Simulation summary

Crystal	Theory	Remark	Pt-C distance in the transition state (breaking bond) [Å]	Magnitude of the transition state's imaginary frequency (rigid slab) [cm-1]	Net Bader charge on the adsorbate in the transition state [e]	Zero-point correction to the forward barrier [eV]
Pt(CH3)2(CO)2* → Pt(CH3)(CO)2* + CH3* over the Si-terminated (011) facet of PtSi (b < a < c)	rev-vdW-DF2	it probably has a faster way to split	2.28	121	-1.00	-0.02